Computed values

initially adsorbate-free Al(110) slab with Br added at an areal density of 4.4 nm⁻², recoil ejection of AlBr from the surface, kick along the outward normal to the group AlBr as a whole with ligands that it shared with its neighbours, which has 7 Al-Al and 1 Br-Al bonds to the surface and whose Al lies 2.40 Å below the highest atom, 0.90 nm² cell at 0 K by r²SCAN => mean Al-Al bond length between it and the surface before the kick 2.79 angstrom, d(Br–Al) for the bond to the surface before the kick 2.53 angstrom, d_Al–Br (intragroup, before kick) 2.52 angstrom, net Bader charge on the group before the kick -0.46 e, atoms-in-molecules (AIM) charge on the kicked Al before the impulse 0.34 e, pre-recoil average Bader net charge of the aluminum atoms bonded to it 0.08 e